Simulation summary

Q: What does r2SCAN with HSE06 band edges give for NiSb2 deposited on SiGe(110) (remark: this method failed its lab check)?
A: The electron barrier is 1.00 eV and the hole barrier is 0.03 eV.

Task: estimate the r2SCAN with HSE06 band edges result for ScRu deposited on CdSe(10-10) (remark: this method failed its lab check).
Answer: electron barrier -0.49 eV and hole barrier 1.91 eV

Q: What does r2SCAN with HSE06 band edges give for RuAl deposited on Ge(111) (remark: this method failed its lab check)?
A: The electron barrier is 0.69 eV and the hole barrier is -0.04 eV.

Task: estimate the r2SCAN with hybrid band edges result for amorphous Ti0.6Ta0.4O2.2 on GaN (remark: a learned potential made the glass; this method failed a lab check: barrier for electrons).
Answer: electron barrier 0.836 eV

Q: What does r2SCAN with HSE06 band edges give for Sn deposited on CdTe(001) (remark: this method failed a lab check: a barrier's change between two contacts on one III–V crystal; this method failed a lab check: a barrier's change between two nitrides or other such compounds on Si or Ge)?
A: The electron barrier is 0.37 eV and the hole barrier is 0.87 eV.
Measurements on the interface of Sn with CdTe find a conduction band offset of 0.26 eV (in size, (111) face, alpha-Sn on CdTe(111), photoemission) and a valence band offset of 1.1 eV (in size, Sn is alpha-Sn).

Task: estimate the r2SCAN+rVV10 with HSE06 band edges result for RuS2(100) (Pa-3) with a TiIr3(100) (Pm-3m) overlayer (remark: this method failed a lab check: a barrier's change between two metals on one substrate).
Answer: electron barrier 0.40 eV and hole barrier 1.35 eV

Task: estimate the r2SCAN+rVV10 with HSE06 band edges result for InSiTe3(0001) (P-31m) with an YZn(100) (Pm-3m) overlayer (remark: this method failed a lab check: a barrier's change between two metals on one substrate).
Answer: electron barrier 0.13 eV and hole barrier 0.74 eV

Q: What does r2SCAN with HSE06 band edges give for Ti2In5 on diamond(001) (remark: this method failed its lab check)?
A: The electron barrier is 3.61 eV and the hole barrier is 1.69 eV.